the (010) Pb2HgO2Cl2 surface (C2/m) (film 3.9 angstroms in thickness) was studied in SevenNet-l3i5 (machine-learned potential), where its γ_surf equals 0.17 J/m2.
The (110) surface of Ti7Nb3 intermetallic (C2/m) (film 13.0 angstroms in thickness) was studied in hybrid DFT (HSE06) (remark: doubtful: it includes the strain energy of another functional's geometry), where its γ_surf equals 2.08 J/m2.
the (100) calcium dioxide surface (Pna21) (film 10.5 angstroms in thickness) was studied in MACE-MPA-0 (machine-learned potential), where its γ_surf equals 1.30 J/m2.
the (100) Li4CuNBr2 surface (Immm) (film 7.3 angstroms in thickness) was studied in WC (remark: doubtful: it includes the strain energy of another functional's geometry), where its γ_surf equals 0.87 J/m2.